Computed values

rev-vdW-DF2 gives the conversion of adsorbed CH₃CH₂C(O)CHCHCCHCH and adsorbed oxygen into adsorbed CH₃CH₂C(O)CCHCCHCH and adsorbed OH on Mo(110) a C-H distance in the transition state (breaking bond) of 1.52 Å, a H-O distance in the transition state (forming bond) of 1.24 Å, a magnitude of the transition state's imaginary frequency (rigid slab) of 1449 cm-1, a net Bader charge on the adsorbate in the transition state of -3.17 e and a zero-point correction to the forward barrier of -0.12 eV.
rev-vdW-DF2 predicts that the Langmuir–Hinshelwood step cyclo[C(CCH)CHCH(O)CHCH](a) + O(a) → cyclo[C(CC)CHCH(O)CHCH](a) + OH(a) over Ru(101̄1) has a C-H distance in the transition state (breaking bond) of 1.43 Å, a H-O distance in the transition state (forming bond) of 1.26 Å, a magnitude of the transition state's imaginary frequency (rigid slab) of 1663 cm-1, a net Bader charge on the adsorbate in the transition state of -2.08 e and a zero-point correction to the forward barrier of -0.15 eV.
rev-vdW-DF2 gives the elementary step CHCH₂CH₂C* + * → CCH₂CH₂C* + H* on Ir(211) a C-H distance in the transition state (breaking bond) of 1.43 Å, a magnitude of the transition state's imaginary frequency (rigid slab) of 690 cm-1, a net Bader charge on the adsorbate in the transition state of -0.41 e and a zero-point correction to the forward barrier of -0.12 eV.
rev-vdW-DF2 predicts that the reaction HCN* → CN* + H* on N/Ti-terminated TiN(100) has a C-H distance in the transition state (breaking bond) of 1.35 Å, a magnitude of the transition state's imaginary frequency (rigid slab) of 1036 cm-1, a net Bader charge on the adsorbate in the transition state of -0.29 e and a zero-point correction to the forward barrier of -0.15 eV.
rev-vdW-DF2 gives the elementary step N(CH₃)₃* + * → CH₃N(CH₂)CH₃* + H* on Ni(111) a C-H distance in the transition state (breaking bond) of 1.51 Å, a magnitude of the transition state's imaginary frequency (rigid slab) of 1001 cm-1, a net Bader charge on the adsorbate in the transition state of -0.05 e and a zero-point correction to the forward barrier of -0.18 eV.
rev-vdW-DF2 gives the reaction CH3O* → HCHO* + H* on Cu(111) a C-H distance in the transition state (breaking bond) of 1.62 Å, a magnitude of the transition state's imaginary frequency (rigid slab) of 810 cm-1, a net Bader charge on the adsorbate in the transition state of -0.50 e and a zero-point correction to the forward barrier of -0.21 eV.
rev-vdW-DF2 predicts that the Langmuir–Hinshelwood step cyclo[C(CHCH₃)CHCHCHCH](a) + O(a) → cyclo[C(CHCH₂)CHCHCHCH](a) + OH(a) over Co(0001) has a C-H distance in the transition state (breaking bond) of 1.50 Å, a H-O distance in the transition state (forming bond) of 1.28 Å, a magnitude of the transition state's imaginary frequency (rigid slab) of 1498 cm-1, a net Bader charge on the adsorbate in the transition state of -1.43 e and a zero-point correction to the forward barrier of -0.19 eV.
rev-vdW-DF2 predicts that the reaction Ni(iPr-amd)2* → Ni(CH3CH(CH3)NC(CH2)NCH(CH3)CH3)(iPr-amd)* + H* on Ni/Si-terminated NiSi(111) (iPr-amd: N,N'-diisopropylacetamidinate) has a C-H distance in the transition state (breaking bond) of 1.77 Å, a magnitude of the transition state's imaginary frequency (rigid slab) of 784 cm-1, a net Bader charge on the adsorbate in the transition state of -2.09 e and a zero-point correction to the forward barrier of -0.14 eV.
rev-vdW-DF2 predicts that the elementary step CCCHO* + * → CCCO* + H* on Rh(211) has a C-H distance in the transition state (breaking bond) of 1.42 Å, a magnitude of the transition state's imaginary frequency (rigid slab) of 371 cm-1, a net Bader charge on the adsorbate in the transition state of -0.59 e and a zero-point correction to the forward barrier of -0.13 eV.
rev-vdW-DF2 gives bond cleavage in Ta(CH₃)₃Cl₂* yielding Ta(CH₂)(CH₃)₂Cl₂* + H* on ε-TaN(101̄1) terminated by N atoms (remark: it probably has a faster way to split) a C-H distance in the transition state (breaking bond) of 1.59 Å, a magnitude of the transition state's imaginary frequency (rigid slab) of 1107 cm-1, a net Bader charge on the adsorbate in the transition state of -1.00 e and a zero-point correction to the forward barrier of -0.13 eV.
rev-vdW-DF2 predicts that the reaction CH₃C(O)CHC(CH₂)O(a) → CH₂C(O)CHC(CH₂)O(a) + H(a) on PtSi(011), Si termination, b < a < c axis convention (remark: the barrier may be too low, as DFT didn't follow the whole path) has a C-H distance in the transition state (breaking bond) of 1.91 Å, a magnitude of the transition state's imaginary frequency (rigid slab) of 65 cm-1, a net Bader charge on the adsorbate in the transition state of -2.00 e and a zero-point correction to the forward barrier of -0.11 eV.
rev-vdW-DF2 predicts that the surface reaction CH₃CHO* → CH₃CO* + H* on the Ni-terminated δ-Ni₂Si(100) surface (axes b < a < c) has a C-H distance in the transition state (breaking bond) of 1.52 Å, a magnitude of the transition state's imaginary frequency (rigid slab) of 672 cm-1, a net Bader charge on the adsorbate in the transition state of -0.33 e and a zero-point correction to the forward barrier of -0.13 eV.
rev-vdW-DF2 predicts that splitting of chemisorbed CH₃CHCH₂ into adsorbed CH₃CHCH and a hydrogen adatom on Al-terminated Al₃Ti(110) has a C-H distance in the transition state (breaking bond) of 1.53 Å, a magnitude of the transition state's imaginary frequency (rigid slab) of 739 cm-1, a net Bader charge on the adsorbate in the transition state of -1.51 e and a zero-point correction to the forward barrier of -0.15 eV.
rev-vdW-DF2 predicts that H elimination from adsorbed cyclo[C(CHCH)CHCHCHCH] to adsorbed cyclo[C(CHC)CHCHCHCH] plus adsorbed H on the Al-terminated RuAl(100) surface has a C-H distance in the transition state (breaking bond) of 1.82 Å, a magnitude of the transition state's imaginary frequency (rigid slab) of 702 cm-1, a net Bader charge on the adsorbate in the transition state of -2.83 e and a zero-point correction to the forward barrier of -0.17 eV.
rev-vdW-DF2 predicts that the elementary step (CH₃)₃CN* + * → CH₃C(CH₂)(CH₃)N* + H* on W(110) has a C-H distance in the transition state (breaking bond) of 1.56 Å, a magnitude of the transition state's imaginary frequency (rigid slab) of 1008 cm-1, a net Bader charge on the adsorbate in the transition state of -1.23 e and a zero-point correction to the forward barrier of -0.17 eV.